PBEsol gives SnSi5C6 (C2) an energy of formation of -0.06 eV per atom.